DFT results

initially bare GaN(10-10), after replacing 4.1 N per nm² by 3 Cl each, 0.99 nm² cell / r²SCAN+rVV10 (remark: a rebuilt layer, which a real surface needn't reach; from a provisional projection) / ICOHP_avg,before of retained Ga–N back bonds for surface Ga that ends up bonded to 1 added Cl: -5.92 eV / mean ICOHP of the intact Ga–N back bonds after modification, for surface Ga bonded to 1 added Cl: -5.98 eV
β-Si3N4(0001) with 5.3 HF/nm² adsorbed on a surface initially bearing 6.0 F/nm² and 6.0 NH/nm², 1.50 nm² surface cell / r²SCAN+rVV10 (remark: a rebuilt layer, which a real surface needn't reach; from a provisional projection) / average ICOHP of the intact Si–N back bonds before surface modification (lifted surface Si bonded to 1 added F): -8.49 eV / average ICOHP(Si–N) after modification over the back bonds that remain intact for a lifted surface Si bound to 1 added F: -8.57 eV
initially bare TiN(100), after adsorbing 5.6 H per nm², 0.71 nm² cell / r²SCAN+rVV10 (remark: a rebuilt layer, which a real surface needn't reach; from a provisional projection) / ICOHP_avg,before of retained Ti–N back bonds for surface Ti that ends up bonded to 1 added H: -3.30 eV / mean ICOHP of the intact Ti–N back bonds after modification, for surface Ti bonded to 1 added H: -3.48 eV
TaN(100) slab (cubic polymorph), initially bare, with Cl surface coverage of 20.8 atoms per square nanometre, 0.77 nm² surface cell / r²SCAN+rVV10 (remark: a rebuilt layer, which a real surface needn't reach; from a provisional projection; r2SCAN+rVV10's magnetism here may be an artefact; the slab may be too thin; the starting surface has a lower form) / average ICOHP of the intact Ta–N back bonds before surface modification (lifted surface Ta bonded to 1 added Cl): -3.29 eV / average ICOHP(Ta–N) after modification over the back bonds that remain intact for a lifted surface Ta bound to 1 added Cl: -3.77 eV
pristine AlN(10-10) after adsorption of 9.7 HBr/nm², 0.93 nm² surface cell / r²SCAN+rVV10 (remark: a rebuilt layer, which a real surface needn't reach; from a provisional projection) / ICOHP_avg,before of retained Al–N back bonds for surface Al that ends up bonded to 1 added Br: -6.41 eV / mean ICOHP of the intact Al–N back bonds after modification, for surface Al bonded to 1 added Br: -5.31 eV